Computed values

Q: What does GGA-PBEsol give for polar orthorhombic (Pca21) Hf0.5Zr0.5O2 with Ca on 3.12% of the cation sites and compensating vacancies on 1.56% of the O sites ((001) film at +2% biaxial strain, one quasi-random Zr16Hf15CaO63 cell, lowest unconstrained path found for polarization reversal in 32 formula units) (remark: not checked against measurements; the path passes a structure below both polar states; its saddle is one of uniform reversal)?
A: The barrier height for polarization switching is 14.0 meV per formula unit.

Q: What does a collision-limit estimate on r2SCAN-D4//PBE0-D3(BJ) give for the gas-phase reaction MoH4 → MoH3 + H (remark: not checked against measurements)?
A: The log10 of the upper limit to the high-pressure-limit rate constant (s⁻¹) at 200 °C is -10.2, the log10 of the upper limit to the high-pressure-limit rate constant (s⁻¹) at 300 °C is -5.5 and the log10 of the upper limit to the high-pressure-limit rate constant (s⁻¹) at 400 °C is -2.1.

Task: estimate the GGA-PBEsol result for rutile-structured TiO$_2$ with 2 yttrium substituted for titanium and 1 missing oxygen atom per 24 formula units (most stable configuration found, cell and ions fully relaxed, P1 symmetry, ideal rutile axes (a ≤ b)) (remark: not checked against measurements; the rutile cell can't hold a distortion that may lower it; the cell is polar, so this may be a frozen ferroelectric's response; undoped rutile TiO2 comes out much too soft; includes local shifts around the defects).
Answer: ionic polarisation (point-charge model, formal valences) 7.6 μC/cm2

Task: estimate the rev-vdW-DF2//r2SCAN+rVV10 result for the reaction O-H* + MoCp2H2 → O-MoH2(C5H5)* + CpH (MoCp2H2 = bis(cyclopentadienyl)dihydridomolybdenum) at a full inhibitor layer of aniline (bound by aniline + OH* → C6H6N* + H2O; 4.5 per nm²), less one molecule per cell, on a-Al$_2$O$_3$ (7.2 OH/nm²) (1.11 nm² of surface per supercell) (remark: not checked against measurements; from a constrained structure, not a true saddle; one patch of a glass that a learned potential made; the slab has a lower form).
Answer: E$_{TS}$ relative to the separated reactants 5.59 eV, activation energy E$_a$ referenced to the adsorbed state 6.17 eV and shift of the transition-state energy by the inhibitor, inhibited less uninhibited surface, each at its best site 4.95 eV